We ran rev-vdW-DF2//r2SCAN+rVV10 on CHF3 adsorbed on bare rutile-phase SnO2(110) (intact molecule, surface coverage 0.78 nm^-2) (remark: not checked against measurements; depends on the slab's thickness) and found that its adsorption energy (negative if bound) is -0.54 eV.
When the reaction WO2* → WO* + O* on Si-terminated tetragonal WSi2(112) precovered with 16.9 Si per nm² (1.24 nm² cell) is calculated with RPBE//rev-vdW-DF2 (remark: the surface itself rearranges; the layer rearranges into a lower form than its reference; the layer has a lower arrangement that the search missed; the top lies below the separated reactants or products), the Ea of the reverse step, with the products adsorbed apart as the reference is 1.15 eV.
We ran harmonic transition-state theory on optB88-vdW//rev-vdW-DF2 on the bond-breaking step that turns adsorbed CH3NHC into adsorbed CH2NHC plus hydrogen adatom on Co/Si-terminated CoSi2(110) (remark: the same calculation in rev-vdW-DF2 missed its lab check on barriers) and found that its log10(k1/s⁻¹), forward step, T = 200 °C is 0.2, its log10(k1/s⁻¹), forward step, T = 300 °C is 2.3, its log10(k1/s⁻¹), forward step, T = 400 °C is 3.7 and its 300 °C reverse rate constant per site at unit coverages, log10(k/s⁻¹) is 5.3.
We ran DFT-r2SCAN on an O atom (bonded to 1 In, 1 Ga and 2 Zn; 3.39 Å from the defect) at an O vacancy (charge 0; the missing O was bonded to 4 Zn; nearest metals Zn at 1.6 Å, Zn at 1.6 Å, Zn at 1.7 Å, Zn at 2.1 Å and Ga at 3.5 Å) in In-Ga-Zn oxide (amorphous, 5:1:6 metal atomic ratio) (remark: such values missed their lab check; a learned potential made the glass) and found that its ¹⁷O NMR quadrupolar coupling parameter C_Q is -1.51 MHz and its electric-field-gradient (EFG) asymmetry η is 0.78.
We ran LAK on r2SCAN geometries on an O atom (bonded to 4 In; 2.81 Å from the defect) at an O vacancy (charge +2; the missing O was bonded to 3 In; nearest metals In at 2.1 Å, In at 2.2 Å, In at 2.5 Å, In at 3.4 Å and In at 3.8 Å) in amorphous In2O3 (a-In2O3) (remark: such values missed their lab check; a learned potential made the glass) and found that its ¹⁷O NMR quadrupolar coupling parameter C_Q is 2.04 MHz.
We ran rev-vdW-DF2 on the band of the rock of CH3 bonded to C (mixed with the twist of CH2 bonded to C and two Ru; the 4th highest in wavenumber of 4 such; one mode per cell) at the reacting site after the step ZnEt2 → ZnEt* + Et* on ruthenium(0001) carrying a quarter monolayer of oxygen in hcp hollows, (2×2) (in-plane cell area of 1.0 nm²) (remark: not checked against measurements; the product may have lower forms) and found that its IIR per cell (E ⊥ surface) is 0.0 km/mol.
When sulfur on the oxygen site adjacent to the hydrogen interstitial in m-HfO2 (oxygen site having 3 hafnium neighbours, mean distance 2.08 Å, excess of spin-up over spin-down worth 0 μB at charge +3 and 1 μB at charge +2) is calculated with r2SCAN + one-dimensional multiphonon theory with HSE06 coupling (remark: it has rearranged away from the named sites; one charge is never the lowest (negative U); from an extrapolated curve; other routes probably dominate; such values missed their lab check badly, and real capture can be far faster), the direct multiphonon-emission cross section for conduction-band electron capture at 300 K, q = +3 is 4.3e-16 cm².
When tin diffusion via vacancies in RuTi (Pm-3m, #221) (Ti-substitutional, in a pair with V_Ti, rich limits at Δμi = 0 or zero vacancy formation energy, whichever is reached first, without other compounds) is calculated with PBEsol on r2SCAN geometries (remark: the same calculation in r2SCAN missed its lab check; an upper bound; diffusion in real samples may be far faster), the Ea for diffusion, equilibrium cv, Ru-rich is 4.78 eV and the Ea for diffusion, equilibrium cv, Ti-rich is 6.29 eV.
We ran r2SCAN ΔSCF on r2SCAN+rVV10 geometries on an N atom (in C4H13HfN2O; bonded to 2 C and Hf) of the adsorbed product of the step O-Hf(NMe2)3* + H2O → O-Hf(NMe2)2(OH)* + HNMe2 (earlier: Hf(NMe2)4 binds at O-H and loses NMe2 as HNMe2) on hydroxylated monoclinic ZrO2(-111), with 4.5 bridging OH per nm² (coverage 0.75 per nm²) (remark: its lab check passed, but had no case like this; the product may have lower forms) and found that its N 1s core ionization energy (relative to the vacuum level of the surface with no adsorbate, calibrated using one experimental peak) is 402.37 eV.
When an ordered monolayer of the phosphonic acid C4H11O3P (R-PO(OH)2 → RPO3* + H2, R = butyl) on clean Ag(111) single-crystal surface (Γ = 4.63 molecules nm⁻², 1/cell) is calculated with rev-vdW-DF2 (remark: this kind of calculation missed its lab check; such tilts were far too large), the chain tilt with respect to the substrate normal is 43 deg.
When C2H5 adsorbed on (110)-oriented molybdenum after prior adsorption of 2.3 C₅H₅ groups per nm² (in-plane cell area 1.75 nm²) is calculated with rev-vdW-DF2, the Bader charge on the adsorbate (net) is -0.55 e, the adsorbate-induced work function change is -0.05 eV and the highest harmonic wavenumber of the adsorbate is 3009 cm⁻¹.
When an O atom (bonded to 5 Zn; 3.92 Å from the defect) at interstitial H (charge -1; as H on metal; nearest metals Zn at 1.8 Å, Zn at 1.8 Å, Zn at 2.6 Å, Zn at 2.8 Å and Zn at 2.8 Å) in amorphous Ga-Zn-O with Ga:Zn = 1:5 is calculated with DFT-r2SCAN (remark: not checked against measurements; a learned potential made the glass; usually not the lowest form at this charge; without the cell's charged background, about 0.2 eV higher per unit of positive charge; with the core hole its sign may differ), the ΔEB(O 1s, initial state) with respect to the pristine-film O average is -0.42 eV and the O 1s BE shift (initial state only, same atom, defective minus pristine) is -0.14 eV.
When the gas-phase abstraction Rh(EtCp)(CO)2 + H → Rh(cyclo[C(CH2CH2)CHCHCHCH])(CO)2 + H2 is calculated with r2SCAN-D4//ωB97X-D3(BJ) (remark: the same calculation in ωB97M-V missed its lab check on activation energies), the Δ‡H at 298 K (doublet PES, referenced to separated reactants) is 11.7 kJ mol⁻¹.
We ran r2SCAN+rVV10//rev-vdW-DF2 on COOH(ads) on Rh(111) with an initial acetylacetonate coverage of 1.9 per nm² (1.57 nm² cell, acac: acetylacetonate) (remark: the same calculation in rev-vdW-DF2 missed its lab check on clean surfaces; the slab's lower magnetic state isn't used; the clean surface's cell may differ in width) and found that its shift in adsorption energy vs. the clean surface (positive if weaker) is -0.35 eV.
When a surface Ge atom (bonded to 3 Si, and to Zn of the adsorbate; 0.1 Å below the adsorbate-free surface's top heavy atom) beside intact adsorbed ZnEt2 on buckled-dimer Si0.5Ge0.5(100)p(2×2) surface without adsorbates (at a coverage of 0.82/nm²) is calculated with r2SCAN+rVV10 (remark: one random arrangement of the alloy; at best metastable, as a reacted form is lower), the min. Ge-Si bond distance is 2.43 Å, the max. Ge-Si bond distance is 2.47 Å and the germanium–zinc bond distance to the adsorbate is 2.79 Å.
When a Zn atom (bonded to 4 O at 1.94 to 2.08 Å) in amorphous Ga-Zn-O with Ga:Zn = 2:1 (quenched sample no. 3, free of defects) is calculated with r2SCAN with semicore states (remark: such values missed their lab check; a learned potential made the glass), the C_Q(⁶⁷Zn) is 13.6 MHz.
When an O atom (neighbours Ga at 1.83 Å (which has 4 O), Zn at 1.89 Å (4 O), In at 2.08 Å (3 O); 3.51 Å from the defect) at an O vacancy holding one H (charge 0; as H on metal; the missing O was bonded to 4 Zn; nearest metals Zn at 1.8 Å, Zn at 2.2 Å, Zn at 2.8 Å, Zn at 2.9 Å and In at 3.4 Å) in In-Ga-Zn oxide (amorphous, 1:3:6 metal atomic ratio) is calculated with DFT-r2SCAN (remark: a learned potential made the glass; it may ionize in a larger cell; this form is never the stable one in HSE06), the s-channel spin population in the atom's projector augmented-wave sphere is 0.011 electrons and the α minus β p-electron population in the atom's PAW sphere is 0.057 electrons.
When chlorine outdiffusion at the silicon-terminated (111) surface of C54 TiSi2 (axes a < b < c, 1.5 Cl atoms/nm², from its most stable site 2.15 to 4.3 Å deep to that on the surface) is calculated with BEEF-vdW on rescaled rev-vdW-DF2 geometries (remark: not checked against measurements; the clean surface is partly reconstructed; metastable, as a structure with a displaced host atom lies over 1 eV lower; the saddle leads to a state with a displaced host atom; not the effective barrier, as the route passes a lower minimum that would trap the atom), the ETS − EIS without zero-point energy is 0.05 eV.
We ran ωB97X-D3(BJ) on the product complex of the gas-phase abstraction Ti(N(CH3)2)2Cl2 + OH → Ti(CH3NCH2)(N(CH3)2)Cl2 + H2O (multiplicity: doublet) and found that its entropy relative to the separated reactants at 298 K and 1 bar is -133.9 J/(mol K), its Ti–O bond length (additional bond between the reactants) is 2.21 Å, its Ti-O Mayer bond order (extra bond between the reactants) is 0.38, its Hirshfeld partial charge summed over the first reactant's atoms is 0.01 e and its Nα − Nβ on the first reactant fragment is 0.99.
When a C atom (in C12H10Co2O6; bonded to O, C and 2 Co) of reacted dicobalt hexacarbonyl tert-butylacetylene (rearranged) on pristine AlN (10-10) facet (at a coverage of 0.59/nm²) is calculated with r2SCAN ΔSCF on r2SCAN+rVV10 geometries (remark: not checked against measurements; other products may be lower), the initial-state part of the C 1s shift (relative to C bonded to O and Co in gaseous CCTBA, a mean over 6 such atoms) is -0.12 eV.
We ran DFT-r2SCAN on a single interstitial Si atom in a-Pd80Si20 (largest-void insertion with ionic relaxation, mean of the per-site values) (remark: not checked against measurements; a learned potential made the glass) and found that its dissolution energy relative to bulk Si is -1.04 eV.
When wurtzite AlN alloyed with Mg and Hf at 8.33% and 8.33% of the cation sites, respectively ((0001) film, 0% biaxial strain, Al40Mg4Hf4N48 SQS cell, homogeneous polarization switching via the h-BN-like structure) is calculated with r2SCAN+rVV10, the cell volume per cation at the saddle point is 19.47 Å³, the transition-state c/a ratio is 1.410 and the calculated bandgap energy (at the transition state) is 2.3 eV.
We ran DFT-HSE06 on cobalt on the hafnium site in zircon-type HfSiO4 (charge 0, spin 5/2, about Cs symmetry, nucleus: Si with 4 O at 1.58 to 1.66 Å, 3.3 Å from the atom with the most spin) (remark: the isotropic part lacks core polarization) and found that its ²⁹Si Fermi contact term is 5.92 MHz and its b(²⁹Si) (A∥ = a + 2b) is -0.27 MHz.
We ran DFT-HSE06 on chlorine on the oxygen site adjacent to fluorine on the oxygen site in alpha-Al2O3 (most stable configuration of each charge state) (remark: not checked against measurements) and found that its shift of the defect formation energy on -1.5% hydrostatic volume change, q = -2, Fermi level pinned at the valence band maximum is 674 meV, its shift of the defect formation energy on +1.5% hydrostatic volume change, q = -2, Fermi level pinned at the valence band maximum is -674 meV, its strain-induced shift in formation energy under -2% in-plane biaxial strain on (001), q = -2, EF = E_VBM is 1477 meV, its strain-induced shift in formation energy under +2% in-plane biaxial strain on (001), q = -2, EF = E_VBM is -2091 meV, its formation enthalpy change of the defect in charge state -2 with uniaxial loading along [100] to -1% strain, preferred orientation, Fermi energy at the valence-band edge is 132 meV and its formation enthalpy change of the defect in charge state -2 with uniaxial loading along [100] to +1% strain, preferred orientation, Fermi energy at the valence-band edge is -472 meV.
We ran r2SCAN+rVV10 on the band of the bend of NH bonded to Mo and Si (mixed with the Mo-N stretch of N bonded to C and Mo; one mode per cell) at the reacting site after the step N-H* + Mo(NtBu)2(NMe2)2 → N-Mo(NtBu)2(NMe2)* + HNMe2 on β-Si3N4(0001) surface terminated with 6.0 NH2 and 6.0 NH per nm² (in-plane cell area of 1.5 nm²) (remark: not checked against measurements; the product may have lower forms) and found that its IIR per cell (E ⊥ surface) is 52 km/mol.
We ran rev-vdW-DF2 on gaseous K4(OSiMe3)4 in the saturated vapor over solid K4(OSiMe3)4 (F-43c molecular crystal with 2 formula units in the primitive unit cell) (remark: this method missed its lab check on differences between like compounds; melting and decomposition are ignored; this method overstates metal-organics' vapor pressures, on average over tenfold; this functional's sublimation energies depend on the pseudopotentials) and found that its yi at T_sat(1 Torr) is 1.
When a Zn atom (bonded to 4 O; to 5 O without the defect; 2.30 Å from the defect) at an O vacancy (charge +2; the missing O was bonded to 1 In, 1 Ga and 2 Zn; nearest metals Ga at 1.9 Å, Zn at 2.3 Å, Zn at 2.3 Å, In at 2.8 Å and Zn at 3.4 Å) in In-Ga-Zn oxide (amorphous, 1:3:2 metal atomic ratio) is calculated with LAK on r2SCAN geometries (remark: such values missed their lab check; a learned potential made the glass; the sign means little, as η is near 1), the C_Q(⁶⁷Zn) is 26.3 MHz.
We ran DFT-HSE06 on O_i near the a-HfO2/a-In2O3 interface (1.7 Å into the amorphous HfO2 from interface 2, bonded to 2 In + 1 O at charge +2, bonded to 2 Hf + 1 In at charge -2) (remark: one site in one model; the defect moves or rebonds away from this site; not converged with the cell's size; its depth differs with its charge; this method missed its lab check) and found that its disproportionation energy U_eff for 2 D^q → D^(q+1) + D^(q−1), q = 0 is 0.64 eV.
When an H atom (of a hydroxyl; nearest O at 1.001 and 1.60 Å; its O has Zn at 2.01 Å (which has 3 O), In at 2.17 Å (5 O)) at an O vacancy holding two H (charge +2; as one H on metal and a hydroxyl; the missing O was bonded to 3 In and 1 Zn; nearest metals Zn at 1.8 Å, In at 2.2 Å, In at 2.3 Å, In at 2.8 Å and In at 3.0 Å) in amorphous In-Zn-O with In:Zn = 1:1 is calculated with LAK on r2SCAN geometries (remark: such values missed their lab check, which had only other elements; a learned potential made the glass), the ²H NMR quadrupolar coupling parameter C_Q is 0.185 MHz and the electric-field-gradient (EFG) asymmetry η is 0.07.
When an N atom (bonded to 2 C and Hf, and to Ta of the surface; N-C 1.47 to 1.49 Å, N-Hf 2.28 Å, N-surface Ta 2.32 Å; one of 2 alike) of intact adsorbed Hf(NEtMe)4 on uncovered, distorted (100) face of TaN in its cubic phase (at a coverage of 0.65/nm²) is calculated with r2SCAN ΔSCF on r2SCAN+rVV10 geometries (remark: not checked against measurements; the thin slab distorts; the surface is metastable, as it has a lower form; the slab is probably too thin, so it may be 0.4 eV off; the hole is probably overscreened in this small cell), the core-level N 1s binding-energy shift (relative to N bonded to 2 C and Hf in gaseous Hf(NEtMe)4, after adding the adsorbate-free surface's work function) is -0.27 eV and the final-state (screening) part of the N 1s shift (relative to N bonded to 2 C and Hf in gaseous Hf(NEtMe)4, after adding the adsorbate-free surface's work function) is -1.85 eV.
We ran r2SCAN with semicore states on a Zn atom (bonded to 4 O at 1.96 to 2.10 Å) in amorphous In-Ga-Zn oxide (In:Ga:Zn = 2:1:2) (defect-free, quenched sample 5) (remark: such values missed their lab check; a learned potential made the glass) and found that its C_Q(⁶⁷Zn) is -21.4 MHz.
When chromium on the lead site in B1 PbSe is calculated with DD-RSH-CAM (remark: this charge state isn't settled), the distance between Cr and its nearest neighbor Se in the 0 charge state is 2.73 Å and the distance of the Cr atom from the lattice site, charge 0 is 0.03 Å.